Simulation summary

LaCN<sub>2</sub>Cl (space group P2<sub>1</sub>/m), +4.5% biaxial strain in the (001) plane, other dimensions held by GGA-PBEsol → conduction-band effective mass 2.65 mₑ
ordered InSbSe<sub>0.5</sub>STe<sub>1.5</sub>, sheet by HSEsol → computed band-gap energy 0.00 eV